Simulation summary

1. magnesia, point defect P(O), uncharged, spin magnetic moment 1 μ_B: GGA-PBEsol (remark: sensitive to a small gap between the defect's levels) on-site IFC of P (softest axis) 16.8 eV/Å², on-site IFC of P (intermediate axis) 20.7 eV/Å², P self-force constant along the stiffest principal axis 20.7 eV/Å²